Computed values

Ca5MgZn2 in Fmmm | LDA | density of electronic states g(E) within roughly 0.4 eV on either side of the Fermi level 1.006 states/eV per atom
Zr5Te4 in I4/m, ruthenium incorporated on the zirconium sublattice (12-fold site), substitution level 1/15 | PBEsol+DMFT | largest lasting magnetic moment of any d shell in the paramagnetic regime 0.223 Bohr magnetons | largest instantaneous d-shell moment m_inst 1.558 Bohr magnetons
Nb8Fe2PdSb4 in C2, titanium incorporated on the niobium sublattice, substitution level 1/16 | r2SCAN | substitutional energy -0.46 eV
NaGaAs in C2/m | rVV10 (remark: doubtful: it includes the strain energy of another functional's geometry) | enthalpy of formation -0.38 eV atom⁻¹
tetragonal Fe2B in I4/mcm | MACE-MPA-0 (machine-learned potential) | enthalpy of formation -0.30 eV atom⁻¹; vs measured: formation enthalpy = -71.13 kJ/mol (298 K)
Cs2Hg2Br2ICl3 in Pm | GAM (remark: doubtful) | direction-averaged hole mass m_h (harmonic mean) 2.816 m0
Mg4FeRh5(101) surface in P4/mmm, thickness t = 6.0 Å | MACE-MPA-0 (machine-learned potential) | surface formation energy 1.82 J/m2
TiCl2 in R3m, isolated sheet, thickness of 2 layers | rVV10 | conduction band minimum below the vacuum level 3.65 eV
Ca5ZnO6 in C2/m, (010) surface, 10.0 Å film | HISS | calculated band gap E_g 3.68 eV
InSbSe3(100) surface in Pnma, thickness t = 5.0 Å | r2SCAN (remark: doubtful: it includes the strain energy of another functional's geometry) | surface formation energy 0.20 J/m2
Ca2Pt4ZnSi3 in P-4m2, silver incorporated on the platinum sublattice (site 2 of 3), substitution level 1/16 | optB88-vdW (remark: doubtful: it includes the strain energy of another functional's geometry) | substitutional energy 1.57 eV
KH2CoPO5 in Pmn2_1, silicon incorporated on the phosphorus sublattice, substitution level 1/4 | r2SCAN+rVV10 | substitutional energy 0.24 eV
ScIrCoSn in F-43m, (110) surface, 8.9 Å film | r2SCAN+rVV10 | density of electronic states g(E) within roughly 0.2 eV on either side of the Fermi level 0.353 states/eV per atom | DOS spin polarization near E_F 16.61 % | maximum spin magnetic moment on a single atom 1.501 Bohr magnetons
MgPtSn in P-62m, (10-10) surface, 4.3 Å film | MS-PBEl (remark: doubtful) | density of electronic states g(E) within roughly 0.2 eV on either side of the Fermi level 0.352 states/eV per atom
Sc3Rh4Ga in R-3m, copper incorporated on the rhodium sublattice (8-fold site), substitution level 1/16 | r2SCAN+SOC | density of electronic states g(E) within roughly 0.4 eV on either side of the Fermi level 0.385 states/eV per atom
delta-WN in P-6m2 | PET-MAD-S 1.6 (machine-learned potential) | G_VRH 134.6 GPa | Hill Young's modulus E_H 357.8 GPa | c11 554.8 GPa | c12 205.4 GPa | c13 251.8 GPa | c33 634.7 GPa; vs measured: WN (phase not stated): Young's modulus = 390 GPa (single crystal)
orthorhombic Ca3Mn2O7 in Cmc2_1, rhenium incorporated on the manganese sublattice, substitution level 1/8 | r2SCAN (remark: not the ground state; doubtful) | substitutional energy 0.97 eV
Cu2Sb-type MnAlGe | LDA | net magnetic moment μ 0.67 μ_B/atom; vs measured: saturation moment per atom = 0.567 μB (Cu2Sb type, spontaneous moment)
RbGeO6I in P312, neutral rubidium interstitial, 27-atom supercell, elemental reference states | r2SCAN+rVV10 | defect formation energy -0.94 eV
In2GaAs2Sb in P1, zinc incorporated on the gallium sublattice (next to 3 As and 1 Sb), substitution level 1/6 | HSE06 | substitutional energy 0.56 eV
Sn3S4Se2 in C2/m, isolated sheet, 1 ML | SevenNet-l3i5+D3(BJ) (machine-learned potential) | enthalpy of formation -0.40 eV atom⁻¹
Rh3Ni(110) surface in Pmmm, thickness t = 6.5 Å | HSE06 | density of electronic states g(E) within roughly 0.2 eV on either side of the Fermi level 0.528 states/eV per atom | DOS spin polarization near E_F -33.10 % | maximum spin magnetic moment on a single atom 1.465 Bohr magnetons
Ga3AlP4 in P3m1 | r2SCAN | cell length a 3.849 angstrom | unit-cell edge length c 25.37 angstrom
Zn2ZrF8(001) surface in C2/m, thickness t = 4.3 Å | SCAN+rVV10 | valence band maximum below the vacuum level 8.72 eV
PdCoO2 delafossite, titanium incorporated on the cobalt sublattice, substitution level 1/7 | MGGAC (remark: doubtful) | density of electronic states g(E) within roughly 0.4 eV on either side of the Fermi level 0.308 states/eV per atom
CoPS in Pca21, (100) surface, 8.0 Å film | HSE06 (remark: doubtful: it includes the strain energy of another functional's geometry) | surface formation energy 1.43 J/m2
Sr4CaS5(100) surface in I4/mmm, thickness t = 4.2 Å | r2SCAN | valence band maximum below the vacuum level 4.84 eV
In3AlNP3 in Cm, neutral aluminum-on-indium antisite (site 2 of 6), 48-atom supercell | HISS | calculated energy separation between the highest filled and lowest empty states 0.068 eV
In3B3P5As in P3m1, Si substituting for B (next to 3 As and 1 P), 1 in 9 | LDA (remark: doubtful: it includes the strain energy of another functional's geometry) | substitutional energy -0.38 eV
Mg2ZnO3(010) surface in Ama2, thickness t = 7.9 Å | HSE06 | conduction band minimum below the vacuum level 2.82 eV
BaRuO3 in P6_3mc, fluorine incorporated on the oxygen sublattice, 16.7% F substitution | PBEsol | density of electronic states g(E) within roughly 0.4 eV on either side of the Fermi level 0.531 states/eV per atom
HfTiSi(010) surface in Pnma, thickness t = 9.1 Å | optB88-vdW (remark: doubtful: it includes the strain energy of another functional's geometry) | surface formation energy 2.28 J/m2